With HSE06, we obtain for interstitial N in InGaZnO4 in P2/m (Ga and Zn ordered in rows, charge +2, spin 1/2, about Cs symmetry, nucleus: O with 1 N at 1.36 Å and 1 Ga at 1.95 Å, 1.36 Å from the atom with the most spin) a net p spin on the atom (in its PAW sphere) of 0.083 electrons.
Calculations on a nearest-neighbor Mg_Si–V_N pair in β-Si₃N₄ (charge 0, spin 1/2, on the N site with 3 Si at a mean 1.73 Å, about Cs symmetry, nucleus: N with 3 Si at 1.69 to 1.76 Å, 3.76 Å from the atom with the most spin, mean of 2 alike) with HSE06 (remark: this charge is never the stable one) yield a net p spin on the atom (in its PAW sphere) of 0.019 electrons.